MACE-MPA-0 (machine-learned potential) predicts that InAlN2 (Pmn2_1) (P = 1.5 GPa) (remark: without LO-TO splitting) has an ω_max(Γ) of 713 cm^-1.